DFT results

tetragonal MgTe₃ in P4̄2₁m was studied in r²SCAN, where its heat of formation equals -0.32 eV atom⁻¹.